strontium zirconium titanium oxide Sr2ZrTiO6 (space group Amm2); rigid-ion Morse (force field) (remark: doubtful); bulk modulus B: 175 GPa
tantalum niobium molybdenum selenide TaNbMo2Se8, atomically thin sheet; PBEsol; calculated VBM–CBM gap: 0.0 eV
w-aluminum nitride; PBEsol; calculated VBM–CBM gap: 4.1 eV; vs lab value: band gap 6.2 eV (2H, 300 K)
lead hafnium titanium oxide Pb3HfTi2O9 (space group Cmmm), pressure: 4 GPa; optB88-vdW (remark: doubtful); CBM effective mass: 0.72 m_e